First-principles data

SbB3O6 (C2) by LAK → cell volume per atom 11.1 Å³ per atom
Mo2SSe2Te (P3m1), P3m1 order with 27% unlike pairs by r2SCAN+D3(BJ) → cell volume per atom 20.9 Å³ per atom
Hf3TiO8 (I-42m), +1.2% uniaxial strain along [110] by DFT (PBE) → cell volume per atom 11.1 Å³ per atom
NbO2Br (P4/mmm) by MACE-MPA-0 (machine-learned potential) → cell volume per atom 20.5 Å³ per atom